Computed values

Si monovacancy on the mixed Si–W termination of C11b WSi2(110), bulk-terminated surface; DFT (PBEsol) (remark: the same calculation in r2SCAN missed its lab check on pure metals' adatoms; this ideal face wouldn't be stable in equilibrium; may not be converged with the cell's size); activation energy Q for [-110] diffusion, formation plus migration, at exact stoichiometry and 300 °C: 2.18 eV; effective diffusion barrier across [-110], formation energy plus migration barrier, stoichiometric crystal at 300 °C: 2.18 eV